AlMe2(OiPr) adsorbed on β-Si3N4(0001) with 6.0 OH and 6.0 NH per nm², 0.67 intact molecules per nm² | rev-vdW-DF2//r²SCAN+rVV10 (remark: not checked against measurements; counts from the monomer, though the vapour can be largely dimers; the surface is metastable, as it has a lower form) | adsorption energy (negative if bound): -1.51 eV
Mo(NMe2)4 adsorbed on TiN(111), with a full layer of O in the places of the next N, and H on one O in three, coverage 1.08 per nm², intact | r²SCAN+rVV10 (remark: not checked against measurements; an idealized termination; at best metastable, as a reacted form is lower in r2SCAN+rVV10) | adsorption energy (negative if bound): -1.16 eV
MeNH2 adsorbed on amorphous HfO2 with 6.7 OH per nm², coverage 0.84 per nm², intact | RPA@PBEsol//r²SCAN+rVV10 (remark: not checked against measurements; one small patch, and a learned potential made the glass) | adsorption energy (negative if bound): -1.11 eV
SiH₄/α-quartz SiO₂(0001) (9.7 F nm⁻²), 0.70 intact molecules per nm² | rev-vdW-DF2//r²SCAN+rVV10 (remark: not checked against measurements) | adsorption energy (negative if bound): -0.14 eV
atomic F adsorbed on bare anatase TiO2(001), at an adsorbate coverage of 0.78 per square nanometre | HSE06-D3//r²SCAN+rVV10 (remark: not checked against measurements; the real surface's reconstruction is left out; a bond of the surface opens) | adsorption energy (negative if bound): -3.02 eV | adsorption energy (against half a free F2 molecule): -2.25 eV
surface-bound H₂O on silicon-terminated NiSi₂(111) | rev-vdW-DF2 (remark: this method missed its lab check) | adsorption energy (negative if bound): -0.26 eV
GaEt3 adsorbed on Si(100)-(2×1), with one Cl on each dimer atom, 0.85 intact molecules per nm² | r²SCAN+rVV10 (remark: not checked against measurements; at best metastable, as a reacted form is lower in r2SCAN+rVV10) | adsorption energy (negative if bound): -0.54 eV
MoOCl₄ on Si-terminated tetragonal MoSi₂(112) in the presence of preadsorbed hydrogen (7.3 × 10¹⁴ atoms/cm²), supercell area of 1.24 nm² | optB88-vdW//rev-vdW-DF2 (remark: the same calculation in rev-vdW-DF2 missed its lab check on clean surfaces; the layer rearranges into a higher form than its reference, and a lower one may exist) | adsorption energy (negative if bound): -2.34 eV
HF(ads) on Mo(321) | RPBE//rev-vdW-DF2 (remark: the same calculation in rev-vdW-DF2 missed its lab check) | adsorption energy (negative if bound): -0.27 eV
Hf(OMe)4 adsorbed on hydroxylated α-Al2O3(0001), with 15.3 bridging OH per nm², 0.73 intact molecules per nm² | r²SCAN+rVV10 (remark: not checked against measurements; counts from the monomer, though the vapour can be largely dimers) | adsorption energy (negative if bound): -1.89 eV
Hf(NEt2)4 adsorbed on 4H-SiC(0001), with one OH on each top Si atom, 0.56 intact molecules per nm² | rev-vdW-DF2//r²SCAN+rVV10 (remark: not checked against measurements; an idealized termination) | adsorption energy (negative if bound): -0.80 eV
H₂(ads) on Cu(111) | RPBE//rev-vdW-DF2 (remark: the same calculation in rev-vdW-DF2 missed its lab check) | adsorption energy (negative if bound): 0.02 eV